Simulation summary

According to r2SCAN+D3(BJ)-ATM, Bi on the Si site (site 2 of 5) in triclinic CaSi<sub>2</sub>O<sub>5</sub> (1 in 8) has a cell spin magnetic moment of 1 Bohr magnetons and a max. atomic spin moment m<sub>s</sub> of 0.165 Bohr magnetons.